DFT results

Compound; System; Method; Remark; Result
the Ti vacancy on Si/Ti-terminated C49 TiSi2(001); ideal cut; r2SCAN + transition-state theory with r2SCAN vibrations; "this method missed its lab check on pure metals' adatoms; a lower path may exist; a lower form of the defect may exist; uses lower magnetic states in which it wasn't relaxed; this ideal face wouldn't be stable in equilibrium"; log10 of the defect diffusion coefficient along [100] in cm²/s at 300 °C -21.2
hydrogenated silicon nitride glass (SiN:H, H atomic fraction 20%) represented by Si44N62H26; one Ne atom; r2SCAN+rVV10; "not checked against measurements; the glass is a bond-switching model"; "ΔE_sol (free gas → lowest-energy site, negative if exothermic, median over 5 cells) -0.07 eV; solution energy E_sol including ZPE at the lowest-energy site (vs. the free gas, negative = bound, median of 5 cells) -0.05 eV"
zincite (zinc oxide); nitrogen-for-oxygen substitution, charge +2, spin 1/2, about Cs symmetry, nucleus: Zn with 4 O at 1.97 to 1.99 Å, 5.01 Å from the atom with the most spin, mean of 2 alike; PBEsol on HSE06 geometries; "this charge is never the stable one; the isotropic part lacks core polarization"; "a_iso(⁶⁷Zn) 2.35 MHz; axial component (A∥ − A_iso)/2 of the ⁶⁷Zn hyperfine tensor 0.32 MHz"
near-interface Si dangling bond with three Si back-bonds at HfO2/Si(001); 0.7 Å into the Si from interface 2, the lower (001) face of Si against HfO2, total charge 0, reaction: Si• + H2 → Si-H + H; r2SCAN + transition-state theory with a kT/h prefactor; "one path at one site in one model; the released atom ends up bonded, not free; the same calculation in HSE06 missed its lab check"; "log₁₀ of the forward reaction rate (s⁻¹) including zero-point energy at 125 °C 3.0; log₁₀ of the forward reaction rate (s⁻¹) including zero-point energy at 400 °C 7.3; log10(k_rev/s⁻¹) with zero-point energy correction at 125 °C 2.6; log10(k_rev/s⁻¹) with zero-point energy correction at 400 °C 7.0"
a (001) superlattice of rock-salt MgO and CaO; 1 and 1 cation planes in turn, stress-free, space group P4/mmm; DFT (LDA); not checked against measurements; theoretical band gap 3.53 eV
(0001)-oriented α-Al2O3 with a hydroxylated surface (15.3 bridging OH sites/nm²); gain peak (mostly the antisymmetric C-H stretch of CH3 bonded to O) in the infrared difference spectrum (after less before, reacting groups only, field normal to the surface, 20 cm-1 line width) of the step O-H* + Hf(OMe)4 → O-Hf(OMe)3* + MeOH, 1.4 nm² cell; r2SCAN+rVV10; "not checked against measurements; the product may have lower forms"; increase in infrared intensity per cell (equivalent single line of the same height) 91 km/mol
the reaction RuCl2(CO)3* → RuCl(CO)3* + Cl* on Ru(0001); -; harmonic transition-state theory on RPBE//rev-vdW-DF2; "it probably has a faster way to split; further bonds break past the saddle"; "log10 of the forward rate constant in s⁻¹ at 200 °C 12.2; log10 of the forward rate constant in s⁻¹ at 300 °C 12.2; log10 of the forward rate constant in s⁻¹ at 400 °C 12.2; base-10 logarithm of the per-site reverse rate constant in s⁻¹ at 300 °C and unit coverages 8.0; log10 of the probability of reaction per surface impingement from the gas at 300 °C 0.0"
reaction of adsorbed hfac with adsorbed H2O2 to give adsorbed Hhfac and adsorbed OOH on Rh(111); Hhfac: hexafluoroacetylacetone (enol), hfac: hexafluoroacetylacetonate; harmonic transition-state theory on r2SCAN+rVV10//rev-vdW-DF2; "the same calculation in rev-vdW-DF2 missed its lab check on barriers; a lower minimum lies just before the saddle; the slab's lower magnetic state isn't used"; "log10 k_fwd (s⁻¹ per site, unit coverages) at 200 °C 10.8; log10 k_fwd (s⁻¹ per site, unit coverages) at 300 °C 10.9; log10 k_fwd (s⁻¹ per site, unit coverages) at 400 °C 10.9"
the gas-phase dissociation MgClI⁻ → MgI + Cl⁻; -; ωB97M-V//ωB97X-D3(BJ); not checked against measurements; ΔE of dissociation at 0 K 2.27 eV
amorphous SiO2 with 4.1 OH per nm²; band of the O-H stretch of hydrogen-bonded OH bonded to Si (2 modes per cell) at the reacting site after the step O-H* + Si(nPr)(OMe)3 → O-Si(nPr)(OMe)2* + MeOH, 1.5 nm² cell; rev-vdW-DF2; "such values missed their lab check in r2SCAN+rVV10; one small patch, and a learned potential made the glass; the product may have lower forms"; harmonic band position averaged over modes with intensities as weights 3299 cm⁻¹
peroxide defect (q = +2) formed by hole self-trapping in amorphous In-Zn oxide with In:Zn = 5:1; on atoms within a few Å of an O site at the top of the valence band, originally bonded to Zn at 1.97 Å, Zn at 1.98 Å, In at 2.18 Å, Zn at 2.19 Å, In at 2.61 Å, Fermi level at the conduction band minimum, against the perfect film; HISS; "a learned potential made the glass; not checked against measurements, and a related check on crystals missed; one site in one model"; charged-state formation energy (q = +2) 2.60 eV
amorphous multicomponent oxide with In, Ga and Zn cations in a mole ratio of 5:1:6; "O atom (bonded to 1 In, 1 Ga and 2 Zn; 2.49 Å from the defect) at interstitial H (charge -1; as H on metal; nearest metals Zn at 1.7 Å, Zn at 1.8 Å, In at 2.6 Å, In at 2.9 Å and Ga at 3.0 Å)"; DFT-r2SCAN; "not checked against measurements; a learned potential made the glass; usually not the lowest form at this charge; without the cell's charged background, about 0.2 eV higher per unit of positive charge; with the core hole its sign may differ"; "initial-state ΔBE(O 1s) vs. the O mean in the defect-free film 0.37 eV; O 1s binding energy shift in the initial-state approximation, relative to the same atom without the defect -0.17 eV"
single Mo_Al defect 5.4 Å beneath the Al-terminated Al3Ti(110) surface; -; BEEF-vdW on rescaled rev-vdW-DF2 geometries; the same calculation in rev-vdW-DF2 missed its lab check on pure metals; E_sub (Mo replacing Al, solid Mo and Al as references) 1.25 eV
low-density non-crystalline InGaZnO4 (mass density 4.75 g/cm³); O atom (bonded to 1 In, 1 Ga and 1 Zn at 1.77 to 2.14 Å), defect-free, quenched sample 3; HSE06 on r2SCAN geometries; "such values missed their lab check; a learned potential made the glass"; ¹⁷O quadrupole coupling constant (C_Q) 4.29 MHz
gas-phase oxidative addition Ru(acac)2(CO) + H2 → RuH2(acac)2(CO); acac: acetylacetonate; PW6B95-D3(BJ)//ωB97X-D3(BJ); "the same calculation in ωB97M-V missed its lab check on transition metals' reaction enthalpies; a species has a lower, rearranged form"; ΔrH(298 K) 42.3 kJ/mol
a shorted capacitor of tetragonal (P4mm) PbTiO3 (001) between V(001) electrodes; 16 cation planes thick, ending in TiO2 below and PbO above, bcc V strained to fit the film, abrupt single-domain model, polarized toward the top interface; PBEsol on r2SCAN+rVV10 geometries; "not checked against measurements; the electrode is strained by up to 7.9%; carriers spilled into the film in r2SCAN+rVV10, so barriers and fields reflect a pinned band edge, not the interface"; out-of-plane electric field Ez inside the film (negative if antiparallel to P) 0.3 MV/cm